According to LAK on r²SCAN geometries, an H atom (of a hydroxyl; nearest O at 0.968 and 2.41 Å; its O has Ga at 1.96 Å (which has 5 O), Zn at 1.98 Å (4 O)) at interstitial H (charge -1; as a hydroxyl; nearest metals Ga at 2.4 Å, Zn at 2.5 Å, Ga at 3.1 Å, Ga at 3.6 Å and Zn at 3.6 Å) in low-density amorphous structure of InGaZnO4 at 5.24 grams per cubic centimetre (remark: such values missed their lab check, which had only other elements; a learned potential made the glass; it may ionize in a larger cell; metals trap two of the electrons, and in HSE06 such forms are almost never as stable as charge +1; includes a lasting rearrangement of the glass) has a ²H C_Q of 0.292 MHz and a η (EFG) of 0.06.
According to r²SCAN+rVV10, an isolated slab with 5 metal-atom layers built from bulk P21/c ZrO2 in the (-111) orientation (surface loading of 3 NH3 for every 44 Å² of each face) (remark: not checked against measurements) has a mean cation q_Bader (cation layer 1 from the surface, two-face average) of 2.66 e, a mean cation q_Bader (cation layer 2 from the surface, two-face average) of 2.67 e and a mean cation q_Bader (cation layer 3 from the surface, two-face average) of 2.68 e.
According to transition-state theory on optB88-vdW//r²SCAN+rVV10 (no better than guessing on published processes), the initial uptake of bis(2,4-dimethylpentadienyl)ruthenium with no inhibitor on natively oxidised molybdenum (modelled by amorphous MoO3 with 4.1 OH per square nanometre) against amorphous SiO2 with 4.1 OH per square nanometre (precursor gas at 10 Pa) (remark: r2SCAN+rVV10 missed its lab check on sticking probabilities; first steps on ideal surfaces, not a film's selectivity; one patch of a glass that a learned potential made; the limits are for a further step that takes 1 s or no time; the slab has a lower form; this approach missed its lab check on selectivity; uptake on SiO2 is rough; uptake on oxidised Mo is rough) has a log₁₀ of uptake rate on oxidized Mo over SiO2 (lower limit, 150 °C) of -6.2 and an upper bound on log10(r_ox-Mo/r_SiO2) at 150 °C of 6.0.
According to GGA-PBEsol, an Al self-interstitial (Al_i) in cubic Al2La [Fd-3m, No. 227] (remark: not checked against measurements) has a defect formation energy (effective), E_f^eff, for the on-stoichiometry crystal at 300 °C of 3.28 eV.
At the transition-state theory on ωB97M-V//r²SCAN+rVV10 level, HfCl4 adsorbed on amorphous Si3N4 with 4.3 F and 4.3 NH per nm² (1.16 nm² cell, gas at 10 Pa) (remark: not checked against measurements; one patch of a glass that a learned potential made; the slab has a lower form) shows a log₁₀ of the equilibrium fractional surface coverage of the undissociated molecule at 250 °C, reactions excluded of -3.4.
At the HSE06 on r²SCAN geometries level, the metal atom (of those within 4 Å) whose 1s level changes most at an O vacancy (charge +2) in amorphous In-Ga-O with In:Ga = 1:5 (remark: such values missed their lab check; a learned potential made the glass; some sites include a lasting rearrangement of the glass) shows a magnitude of the ⁷¹Ga quadrupole coupling constant C_Q, averaged over 6 sites where the metal is Ga of 23.3 MHz, a smallest magnitude of the ⁷¹Ga quadrupole coupling constant C_Q over 6 sites where the metal is Ga of 11.0 MHz, an upper end of the range of unsigned ⁷¹Ga quadrupole couplings C_Q at 6 such gallium sites of 35.7 MHz and a 1σ spread in the absolute ⁷¹Ga quadrupole coupling constant C_Q across 6 sites where the atom is Ga of 8.4 MHz.
According to B2GP-PLYP-D3(BJ)//ωB97X-D3(BJ), gaseous VS (name: vanadium monosulfide) (remark: not checked against measurements) has a vertical ionisation energy (VIE) of 7.65 eV, an AIE of 7.56 eV and a VEA of 1.15 eV.
At the rev-vdW-DF2 level, the reaction Cu(P(CH3)3)(Cp)* → Cu(P(CH3)3)* + (Cp)* on Al-terminated θ-CuAl2(001) (remark: the saddle has no imaginary mode on a rigid slab) shows a TS Cu···C distance (bond cleavage) of 2.60 angstrom, a net adsorbate charge at the transition state from Bader analysis of -1.26 e and a zero-point vibrational energy correction to the forward reaction barrier of -0.01 eV.
According to r²SCAN+rVV10, polar orthorhombic (Pca21) HfO2 with Y on 12.5% of the cation sites and compensating vacancies on 3.12% of the O sites, with the dopants filling adjacent cation planes in turn, normal to the polar phase's a axis (stress-free, Hf28Y4O62 cell, lowest unconstrained path found for polarization reversal in 32 formula units) has a V‡ per cation site of 34.01 Å3 and a theoretical bandgap (at the transition state) of 4.53 eV.
According to PBEsol on r²SCAN+rVV10 geometries, a shorted capacitor of polar (Pca21) HfO2 (001) between Cu(111) electrodes (8 cation planes thick, fcc Cu strained to fit the film, abrupt single-domain model, polarization counted from cubic fluorite) (remark: not checked against measurements; the electrode is strained by up to 5.3%) has an out-of-plane E-field in the film (negative if depolarizing) of 1.3 MV/cm.
At the HSE06 on r²SCAN geometries level, an O atom (bonded to 1 In and 3 Zn at 1.89 to 2.38 Å) in a-In–Ga–Zn–O with cation ratio In:Ga:Zn = 1:1:4 (non-defective cell, melt-quench realization 1) (remark: such values missed their lab check; a learned potential made the glass) shows a nuclear quadrupole coupling constant C_Q of ¹⁷O of 2.51 MHz.
According to rev-vdW-DF2, oxygen-for-sulfur substitution paired with a neighbouring sulfur vacancy within the same sulfur sublayer of free-standing 1L 2H-MoS2 (remark: not checked against measurements) has a binding energy (neutral pair from neutral constituents, > 0 is attractive) of 0.03 eV.
According to ωB97M-V//r²SCAN+rVV10, the etch reaction MgCl2(s) + H2(g) → MgHCl(g) + HCl(g) of solid MgCl2 [R-3m] (remark: only r2SCAN+rVV10 has a lab check's verdict) has a ΔE_overall per atom removed of 4.47 eV.
At the transition-state theory on ωB97M-V//r²SCAN+rVV10 level, HfCl4 adsorbed on a full inhibitor layer of tris(dimethylamino)(methyl)silane (bound by SiMe(NMe2)3 + H* → SiC5H15N2* + C2H7N; 1.4 per nm²) on amorphous SiO2 with 4.1 OH per nm² (1.45 nm² cell) (remark: not checked against measurements; one patch of a glass that a learned potential made; the slab has a lower form; with estimated vibrations) shows an activation energy for molecular desorption from the Arrhenius equation at 250 °C of 0.90 eV, a base-10 logarithm of the rate constant for desorption of the intact molecule in s⁻¹ at 150 °C of 6.5, a base-10 logarithm of the rate constant for desorption of the intact molecule in s⁻¹ at 250 °C of 8.5 and a base-10 logarithm of the rate constant for desorption of the intact molecule in s⁻¹ at 350 °C of 9.9.
At the optB88-vdW//rev-vdW-DF2 level, the reaction Ru(CH3)(CO)* → Ru(CO)* + CH3* on Ru(0001) (remark: this method puts whole depositions too far uphill) shows a ΔE_rxn (species adsorbed separately) of 0.11 eV.
At the LAK on r²SCAN geometries level, an In atom (bonded to 7 O; to 6 O without the defect; 3.46 Å from the defect) at an O vacancy holding two H (charge 0; as two H on metals; the missing O was bonded to 4 In; nearest metals In at 2.1 Å, In at 2.2 Å, In at 2.6 Å, In at 2.6 Å and In at 3.5 Å) in amorphous In-Ga-O with In:Ga = 2:1 (remark: such values missed their lab check, which had only other elements; a learned potential made the glass) shows a quadrupole coupling constant C_Q of ¹¹⁵In of -140 MHz.